Calculated properties

| Crystal | Space group | Case | Method | Remark | Result |
|---|---|---|---|---|---|
| VTiO4 | I-4m2, tetragonal | under uniaxial strain of +1.2% in the [001] direction | PBE | - | cell length a 3.754 Å; cell parameter along the c axis 9.681 Å; density 3.964 g/cc; average nearest-neighbor distance ⟨dNN⟩ 1.925 Å; shortest bond length from O to its first coordination sphere 1.917 Å; longest O–neighbour distance in the first coordination sphere 2.030 Å |
| SnAgNa2 | P63/mmc, hexagonal | - | MACE-MPA-0 (machine-learned potential) | without LO-TO splitting | ω_max(Γ) 164 cm⁻¹ |